Computed values

HfAu5 [C2/m], neutral Au vacancy (site 3 of 3), 36-atom cell, Au-rich
functional: GGA-PBEsol
formation energy: 1.1 eV

La3MoO6 [R-3], neutral H interstitial, 40-atom cell, from the pure elements
functional: GGA-PBEsol
remark: not the ground state; doubtful: two programs disagree under PBEsol
formation energy: -0.1 eV

NbCs2Br2I4 [No. 139], point defect V_{Cs} (q = 0), relative to the pure elements, supercell of 36 atoms
functional: GGA-PBEsol
formation energy: 2.9 eV

Zr2Sr2Sb2OF2 [No. 139], point defect F_{i} (q = 0), relative to the pure elements, supercell of 36 atoms
functional: GGA-PBEsol
formation energy: -3.2 eV

WPd12 [Im-3], neutral C interstitial, 26-atom cell, W-rich
functional: GGA-PBEsol
formation energy: 0.9 eV

Al5Cu5Ag2 [No. 156], point defect V_{Ag} (q = 0) (next to 9 Ag and 3 Al), relative to the pure elements, supercell of 48 atoms
functional: GGA-PBEsol
remark: doubtful
formation energy: 0.5 eV

Ga4Ru4Ca3 [No. 217], point defect Ca_{Ru} (q = 0), relative to the pure elements, supercell of 33 atoms
functional: SevenNet-l3i5 (machine-learned potential)
formation energy: 0.4 eV

Rb2Cs2OBr2 [No. 139], point defect Li_{i} (q = 0), relative to the pure elements, supercell of 35 atoms
functional: r2SCAN meta-GGA
formation energy: 0.8 eV